DFT results

Within DFT-PBE, InN (indium nitride) is found to have a formation energy of 0.1 eV per atom. In the lab, it shows a formation enthalpy of -4.8 kcal/mol (298 K).

trigonal GaIn3N4 [P3m1] (+3.6% biaxial strain in the (10-10) plane) was studied in vdW-DF-cx, where its energy relative to the unstrained cell equals 25.61 meV/atom and its mean in-plane stress, positive in tension equals 7.502 GPa.